DFT results

Calculations on a single Cu adatom on Ta(1 ML, pseudomorphic)/Mo(110) with r2SCAN+rVV10 (remark: the added element's arrangement is assumed) yield a shortest distance to an Ta atom at the most stable adsorption site of 2.55 angstrom, a perpendicular height over the clean surface's highest atom, in the most favorable site of 1.97 angstrom, a Bader charge at the preferred adsorption site of -0.41 e and an adatom spin moment magnitude (Hirshfeld) at the preferred adsorption site of 0.00 Bohr magnetons.
Calculations on a single Mo adatom on Cu(111) with Ta in a quarter of its top layer with r2SCAN+rVV10 (remark: functionals disagree on its spin; the added element's arrangement is assumed) yield an adatom–Ta bond length (shortest) at the lowest-barrier diffusion transition state of 2.28 angstrom, an adatom z coordinate at the saddle point of the easiest hop, with the clean surface's topmost atom at z = 0 of 1.73 angstrom, a q_Bader(TS), lowest-barrier hop of 0.20 e and a Hirshfeld spin moment (absolute value) of the diffusing adatom at the top of the lowest hopping barrier of 1.91 Bohr magnetons.
With r2SCAN+rVV10, we obtain for a single Cu adatom on Ta(100) a shortest distance to an Ta atom at the most stable adsorption site of 2.69 angstrom, a perpendicular height over the clean surface's highest atom, in the most favorable site of 1.38 angstrom, a Bader charge at the preferred adsorption site of -0.70 e and an adatom spin moment magnitude (Hirshfeld) at the preferred adsorption site of 0.00 Bohr magnetons.
Calculations on a single adsorbed titanium atom on bare (0001)-oriented theta-TaN terminated by its tantalum plane with rev-vdW-DF2 yield a shortest distance to an Ta atom at the most stable adsorption site of 2.71 angstrom, a perpendicular height over the clean surface's highest atom, in the most favorable site of 2.07 angstrom, a Bader charge at the preferred adsorption site of 0.48 e and an adatom spin moment magnitude (Hirshfeld) at the preferred adsorption site of 1.56 Bohr magnetons.